{"compound": "TiSiC2", "space_group": "P-4m2", "system": "uniaxial strain ∥ [100]: +1.6%", "method": "PET-OMAD-S (machine-learned potential)", "volume per atom [A^3/atom]": 11.7}
{"compound": "Cu2PdCoN", "space_group": "P4/mmm", "system": "(001) plane strained biaxially by -3%", "method": "PET-OMat-S (machine-learned potential)", "volume per atom [A^3/atom]": 11.1}